Calculated properties

compound & symmetry & system & method & remark & result \\
\hline
β-phase ZrF4(-111) & - & reaction Zr(C2H5)2* + F* + C2H6(g) → Zr(C2H5)3* + HF(g) at a top Zr atom (originally bonded to 6 F), in-plane supercell area: 1.80 nm2 & RPBE//r²SCAN+rVV10 & not checked against measurements & reaction energy of the ligand uptake step 2.58 eV \\
SiH3(NiPr2) adsorbed on hydroxylated m-HfO2(001), 7.6 bridging OH nm⁻² & - & not dissociated, surface concentration 0.95E14 cm-2 & rev-vdW-DF2//r²SCAN+rVV10 & not checked against measurements & electronic adsorption energy ΔE_ads, exothermic negative -0.79 eV \\
I atom adsorbed on Ir(111) at an I precoverage of 4.8 nm⁻² & - & periodic surface cell of 1.03 square nanometres & rev-vdW-DF2 & - & smallest bond length between I of the adsorbate and Ir of the surface 2.71 Å \\
bare bixbyite In2O3(111) & - & Cl atom (bonded to 2 In of the surface) of reacted SiHCl3 (split into Cl2HSi (on O) and Cl (on In)), coverage 0.56 per nm² & r²SCAN on r²SCAN+rVV10 geometries & other products may be lower & ground-state Bader charge of Cl -0.67 e; final-state partial charge on Cl from Bader analysis, including the charge of the core hole 0.03 e; screening electrons gained by the adsorbate with the core hole (Bader count, which overstates charge transfer) 0.28 \\
aqueous cleavage of the Si-O bond of Si(OH)-O at a corner of the cage Si4O6, whose other corners bear H (a cluster model of SiO2) by water (helped by H3PO4) & - & 3 extra explicit H2O, [etchant] = 1 M, associative pathway & B3LYP-D4/C-PCM & this method missed its lab check & free energy rise between the two structures that determine the ωB97M-V barrier (25 °C) 41.9 kJ/mol \\
amorphous ternary oxide containing indium and gallium in a mole ratio of 1 to 2 & - & Ga atom (bonded to 4 O; to 5 O without the defect; 3.17 Å from the defect) at an O vacancy holding one H (charge -1; as H on metal; the missing O was bonded to 2 In and 1 Ga; nearest metals Ga at 1.6 Å, In at 2.4 Å, In at 2.5 Å, Ga at 3.2 Å and Ga at 3.4 Å) & r²SCAN & not checked against measurements; a learned potential made the glass; metals trap two of the electrons, and in HSE06 such forms are almost never as stable as charge +1; includes a lasting rearrangement of the glass; without the cell's charged background, about 0.2 eV higher per unit of positive charge; with the core hole its sign may differ & initial-state ΔBE(Ga 1s) vs. the Ga mean in the defect-free film -0.19 eV; Ga 1s binding energy shift without final-state effects, relative to the same atom in the absence of the defect -0.25 eV \\
amorphous form of Ga2O3 & - & Ga atom (bonded to 4 O; 3.19 Å from the defect) at an O vacancy holding one H (charge +1; as H on metal; the missing O was bonded to 3 Ga; nearest metals Ga at 1.8 Å, Ga at 2.1 Å, Ga at 2.4 Å, Ga at 3.2 Å and Ga at 3.5 Å) & r²SCAN & not checked against measurements; a learned potential made the glass; without the cell's charged background, about 0.2 eV higher per unit of positive charge; with the core hole its sign may differ & initial-state ΔBE(Ga 1s) vs. the Ga mean in the defect-free film 0.24 eV; Ga 1s binding energy shift without final-state effects, relative to the same atom in the absence of the defect -0.12 eV \\
the reaction SiH3Cl* → SiH2Cl* + H* on Si-terminated IrSi(011) (axes b < a < c) precovered with 8.9 Cl per nm² & - & 1.57 nm² cell & harmonic transition-state theory on RPBE//rev-vdW-DF2 & the saddle has no imaginary mode on a rigid slab; any barrier to entering the layer is left out; DFT didn't follow the whole path & log10 of the unblocked reaction probability per gas-surface encounter at 300 °C (no blocking by the layer) -20.3 \\
perovskite-phase KNbO3 & - & (111) thin film under 0% biaxial strain, SG Cm, pseudocubic a ≤ b ≤ c & PBEsol on r²SCAN+rVV10 geometries & not checked against measurements; functionals give different space groups & site-averaged aa component of the O Born effective charge tensor -3.10 e; average Z*bb(O) -3.03 e; mean Born effective charge Z*cc of O -3.03 e \\
molybdenum disilicide (MoSi2) & I4/mmm & osmium-for-silicon substitution & optB86b-vdW on r²SCAN geometries & not checked against measurements; may not be converged with the cell's size & Os impurity formation energy, referenced to bulk Os and bulk Si 3.85 eV \\
reaction ScCp2Cl(g) + 8/3 SiH3Cl(g) → ScSi(s) + 1/6 SiCl4(g) + 2 CpH(g) + 3/2 SiCl2(g) + 3 H2(g) & - & - & ωB97M(2) with measured sublimation enthalpies and rev-vdW-DF2's formation energy of the solid & the same calculation in ωB97M-V missed its lab check & heat of reaction at 298 K (ΔH) 3.99 eV \\
reaction [La(C3H2O4)(H2O)8]⁺ + C3H2O4²⁻ = [La(C3H2O4)2(H2O)7]⁻ + H2O in water & - & ligand, in any protonation state: malonate & r²SCAN-D4/SMD//B3LYP-D4 with no outer waters & the same calculation in ωB97M-V/SMD missed its lab check; the method's mean absolute error on like measurements is 10.1 log units & base-10 logarithm of the binding constant K at 25 °C 9.1 \\